r2SCAN meta-GGA run on MoNi6Si (Fm-3m), (111) surface plane finished: surface formation energy = 1.92 J m-2
r2SCAN+rVV10 run on ordered Hg0.25Cd0.75 (P-3m1) finished: formation energy from the elements = 0.02 eV atom⁻¹; vs experiment: HgCd3 (phase not stated): formation enthalpy = -0.74 kcal/mol
HSE06 hybrid DFT run on Tl2Bi2SnO6 (P-3) finished: calculated smallest direct gap = 3.16 eV
r2SCAN meta-GGA run on Ni5Zn3Ga2 (C2/m) finished: D_calc = 8.93 g/cc, energy relative to competing phases = 5 meV atom⁻¹, density of states at the Fermi energy = 0.55 per eV per atom